Calculated properties

According to DFT-r2SCAN, Zn3Cu2Ni2Ge (110) in P4/mmm, tetragonal (remark: on (110), next to Cu and Ni) has a transition-state energy for splitting H2 in r2SCAN of 0.08 eV and an energy of H2's fragments side by side in r2SCAN of -0.25 eV.

At the DFT-r2SCAN level, Tl2Zr2Sc2C3 (0001) in P-3m1, trigonal (remark: on the Sc side of (0001), next to Sc) shows a transition-state energy for splitting H2 in r2SCAN of -0.07 eV and an energy of H2's fragments side by side in r2SCAN of -2.57 eV.

At the DFT-r2SCAN level, MnLa2O4 (100) in P42/ncm, tetragonal (remark: on (100), next to Mn and O, at a higher saddle than the lowest, with the bond at 0.97 Å) shows a transition-state energy for splitting H2 in r2SCAN of 0.42 eV.

At the DFT-r2SCAN level, Co2GeSe (110) in Pmc21, orthorhombic (remark: on (110), next to Co) shows a transition-state energy for splitting H2 in r2SCAN of 0.01 eV.

At the DFT-r2SCAN level, InCu4Ni2Sb (112) in P-4m2, tetragonal (remark: on (112), next to Ni) shows a transition-state energy for splitting H2 in r2SCAN of -0.20 eV.

According to DFT-r2SCAN, ordered CoSb0.5As0.5 (10-11) in P-6m2, hexagonal (remark: on the second side of (10−11), next to Co, at a higher saddle than the lowest, with the bond at 1.31 Å) has a transition-state energy for splitting H2 in r2SCAN of -0.01 eV.